First-principles data

## gas-phase ion-pair formation e⁻ + BMe2(PH3) → BMe2⁻ + PH3⁺ + e⁻
CCSD(T)//ωB97X-D3(BJ) results
remark: not checked against measurements
0 K thermochemical limit for the reaction: 10.53 eV

## the gas-phase dissociative ionization e⁻ + SbHCl2 → SbCl2 + H⁺ + 2 e⁻
CCSD(T)//ωB97X-D3(BJ) results
remark: not checked against measurements
0 K thermochemical limit for the reaction: 16.21 eV

## gas-phase dissociative ionization e⁻ + Al(nPr)Cl2 → Al(nPr)Cl + Cl⁺ + 2 e⁻
CCSD(T)//ωB97X-D3(BJ) results
remark: not checked against measurements
0 K thermochemical limit for the reaction: 18.00 eV

## electron-impact ion-pair formation from gas-phase GaH2 giving GaH⁺ and H⁻
CCSD(T)//ωB97X-D3(BJ) results
remark: not checked against measurements
0 K thermochemical limit for the reaction: 9.41 eV

## electron-impact dissociative attachment of MoFCl5 gas forming MoCl5 and F⁻
PBE0-D3(BJ)//ωB97X-D3(BJ) results
remark: not checked against measurements
0 K thermochemical limit for the reaction: -0.51 eV

## gas-phase dissociative ionization e⁻ + GaMe(SMe) → Ga(SMe) + CH3⁺ + 2 e⁻
ωB97M-V//ωB97X-D3(BJ) results
remark: not checked against measurements
0 K thermochemical limit for the reaction: 10.89 eV

## gas-phase dissociative ionization e⁻ + ZrCpMe2 → ZrCpMe + CH3⁺ + 2 e⁻
PBE0-D3(BJ)//ωB97X-D3(BJ) results
remark: not checked against measurements
0 K thermochemical limit for the reaction: 12.88 eV

## gas-phase dissociative electron attachment e⁻ + VCp → V⁻ + Cp
CCSD(T)//ωB97X-D3(BJ) results
remark: not checked against measurements
0 K thermochemical limit for the reaction: 3.35 eV

## gas-phase WO⁺ production via e⁻ + WO(OH) → WO⁺ + OH + 2e⁻
CCSD(T)//ωB97X-D3(BJ) results
remark: not checked against measurements
0 K thermochemical limit for the reaction: 12.69 eV

## electron-impact dissociative attachment of MoBr2(CO)4 gas forming MoBr(CO)4 and Br⁻
ωB97M-V//ωB97X-D3(BJ) results
remark: not checked against measurements
0 K thermochemical limit for the reaction: -0.58 eV

## the gas-phase dissociative ionization e⁻ + CH3CHF → CHF + CH3⁺ + 2 e⁻, parent molecule: 1-fluoroethyl radical
B2GP-PLYP-D3(BJ)//ωB97X-D3(BJ) results
remark: not checked against measurements
0 K thermochemical limit for the reaction: 13.61 eV

## gas-phase dissociative electron attachment e⁻ + BCl2(NMe2) → BCl2 + NMe2⁻
r2SCAN-D4//ωB97X-D3(BJ) results
remark: not checked against measurements
0 K thermochemical limit for the reaction: 4.55 eV

## the gas-phase dissociative electron attachment e⁻ + InBr3 → InBr2 + Br⁻
PBE0-D3(BJ)//ωB97X-D3(BJ) results
remark: not checked against measurements
0 K thermochemical limit for the reaction: -0.16 eV

## gas-phase SnCl2⁺ production via e⁻ + SnCl2(NH2) → SnCl2⁺ + NH2 + 2e⁻
r2SCAN-D4//ωB97X-D3(BJ) results
remark: not checked against measurements
0 K thermochemical limit for the reaction: 11.13 eV

## the gas-phase dissociative electron attachment e⁻ + SbCl2(OEt) → SbCl(OEt)⁻ + Cl
r2SCAN-D4//ωB97X-D3(BJ) results
remark: not checked against measurements
0 K thermochemical limit for the reaction: 2.17 eV

## gas-phase ion-pair formation e⁻ + InMe(OH2) → InMe⁻ + H2O⁺ + e⁻
PBE0-D3(BJ)//ωB97X-D3(BJ) results
remark: not checked against measurements
0 K thermochemical limit for the reaction: 12.40 eV

## electron-impact dissociative attachment of CH2FCF3 gas forming CF3CHF and H⁻, parent molecule: 1,1,1,2-tetrafluoroethane
ωB97M-V//ωB97X-D3(BJ) results
remark: not checked against measurements
0 K thermochemical limit for the reaction: 3.54 eV

## gas-phase dissociative electron attachment e⁻ + phenol → Ph + OH⁻
PBE0-D3(BJ)//ωB97X-D3(BJ) results
remark: not checked against measurements
0 K thermochemical limit for the reaction: 3.10 eV

## electron-impact fragmentation of RhH(PF3) gas into the positive ion RhH⁺ and the negative ion PF3⁻
CCSD(T)//ωB97X-D3(BJ) results
remark: not checked against measurements
0 K thermochemical limit for the reaction: 11.07 eV

## gas-phase dissociative electron attachment e⁻ + SiMe2(CF3) → SiMe2 + CF3⁻
B2GP-PLYP-D3(BJ)//ωB97X-D3(BJ) results
remark: not checked against measurements
0 K thermochemical limit for the reaction: 1.04 eV

## electron-impact dissociative attachment of SiHF2I gas forming SiHF2 and I⁻
r2SCAN-D4//ωB97X-D3(BJ) results
remark: not checked against measurements
0 K thermochemical limit for the reaction: 0.27 eV

## reaction BrCN(g) + e⁻ → CN⁺(g) + Br(g) + 2e⁻, parent molecule: cyanogen bromide
PBE0-D3(BJ)//ωB97X-D3(BJ) results
0 K thermochemical limit for the reaction: 17.87 eV

## gas-phase ion-pair formation e⁻ + AlCl2(NMe3) → AlCl2⁻ + NMe3⁺ + e⁻
B2GP-PLYP-D3(BJ)//ωB97X-D3(BJ) results
remark: not checked against measurements
0 K thermochemical limit for the reaction: 6.89 eV

## the gas-phase dissociative electron attachment e⁻ + Rh(MeCp)(cod) → Rh(MeCp)⁻ + cod, cod: 1,5-cyclooctadiene
PBE0-D3(BJ)//ωB97X-D3(BJ) results
remark: not checked against measurements
0 K thermochemical limit for the reaction: 3.06 eV

## dissociative electron ionisation of an isolated SnCl molecule into Sn⁺, neutral Cl and 2 outgoing electrons
B2GP-PLYP-D3(BJ)//ωB97X-D3(BJ) results
remark: not checked against measurements
0 K thermochemical limit for the reaction: 10.92 eV

## the gas-phase dissociative ionization e⁻ + WF5(NCO) → WF5⁺ + NCO + 2 e⁻
r2SCAN-D4//ωB97X-D3(BJ) results
remark: not checked against measurements
0 K thermochemical limit for the reaction: 12.75 eV

## reaction RhF2Cl(g) + e⁻ → RhFCl⁺(g) + F(g) + 2e⁻
r2SCAN-D4//ωB97X-D3(BJ) results
remark: not checked against measurements; a ground state's spin is unsure
0 K thermochemical limit for the reaction: 13.64 eV

## formation of F⁻ and neutral TiF3(thf) by DEA to TiF4(thf) in the gas phase, thf: tetrahydrofuran
PBE0-D3(BJ)//ωB97X-D3(BJ) results
remark: not checked against measurements
0 K thermochemical limit for the reaction: 2.05 eV

## gas-phase dissociative ionization e⁻ + SiH2(tBu) → SiH2⁺ + tBu + 2 e⁻
PBE0-D3(BJ)//ωB97X-D3(BJ) results
remark: not checked against measurements
0 K thermochemical limit for the reaction: 11.36 eV

## reaction SnBrI3(g) + e⁻ → SnBrI2⁺(g) + I(g) + 2e⁻
B2GP-PLYP-D3(BJ)//ωB97X-D3(BJ) results
remark: not checked against measurements
0 K thermochemical limit for the reaction: 10.13 eV

## gas-phase dissociative ionization e⁻ + AlMe(SMe) → AlMe⁺ + SMe + 2 e⁻
CCSD(T)//ωB97X-D3(BJ) results
remark: not checked against measurements
0 K thermochemical limit for the reaction: 10.14 eV

## dissociative attachment of a free electron to SnO(OH) (gas phase, products Sn(OH)⁻ and O)
PBE0-D3(BJ)//ωB97X-D3(BJ) results
remark: not checked against measurements
0 K thermochemical limit for the reaction: 2.61 eV